DFT results

With r2SCAN, we obtain for MgCo₂ (Fd3̄m, cubic) a bulk elastic modulus of 128 GPa.